1. InGaZnO₄ with an amorphous structure, Ga atom (bonded to 4 O; 3.66 Å from the defect) at interstitial H (charge -1; as H on metal; nearest metals Ga at 1.9 Å, In at 1.9 Å, Ga at 3.2 Å, Ga at 3.2 Å and Ga at 3.4 Å): HSE06 on r2SCAN geometries (remark: such values missed their lab check; a learned potential made the glass; usually not the lowest form at this charge; includes a lasting rearrangement of the glass) ⁷¹Ga quadrupole coupling C_Q (eQV_zz/h) -14.6 MHz
2. α-cristobalite SiO₂(101) surface with 4.9 single silanol groups per nm², gain peak (mostly the symmetric N-H stretch of NH2 bonded to Hf) in the infrared difference spectrum (after less before, reacting groups only, field normal to the surface, 20 cm-1 line width) of the step O-HfCl3* + NH3 → O-HfCl2(NH2)* + HCl (earlier: HfCl4 binds at O-H and loses Cl as HCl), 1.6 nm² cell: r2SCAN+rVV10 (remark: such values missed their lab check in r2SCAN+rVV10; the product may have lower forms) harmonic normal-mode frequency 3477 cm^-1
3. CH₂C(C)C(CH₂)CH₂* dissociation to CH₂C(C)C(CH)CH₂* + H* at the (101̄5) surface of ruthenium: harmonic transition-state theory on RPBE//rev-vdW-DF2 lg(k_fwd/s⁻¹) at 200 °C 2.0, lg(k_fwd/s⁻¹) at 300 °C 3.9, lg(k_fwd/s⁻¹) at 400 °C 5.3, log10 of the backward rate constant in site⁻¹ s⁻¹ at 300 °C and unit coverages 2.4